With HSE06 hybrid DFT, we obtain for Zr₃Mn₃Co₃Si₂Ge in Imm2 (remark: doubtful: it includes the strain energy of another functional's geometry) an enthalpy of mixing ΔH_mix from the F4̄3m end members ZrMnCoGe and ZrMnCoSi of 0.729 meV/atom.